We ran HSE on $\mathrm{C_{O}}$-$\mathrm{Ti_{Hf}}$ in baddeleyite-type hafnium oxide (charge +1, spin 1/2, on the O site with 3 Hf at a mean 2.08 Å, about C1 symmetry, nucleus: Hf with 6 O at 2.03 to 2.24 Å and 1 C at 2.68 Å, 2.68 Å from the atom with the most spin) (remark: hardly checked against measurements for such a metal; this charge is never the stable one; the isotropic part lacks core polarization) and found that its smallest-magnitude principal value of the ¹⁷⁷Hf hyperfine tensor is 8.98 MHz, its intermediate-magnitude principal value of the ¹⁷⁷Hf hyperfine tensor is 9.13 MHz and its largest-magnitude principal value of the ¹⁷⁷Hf hyperfine tensor is 14.2 MHz.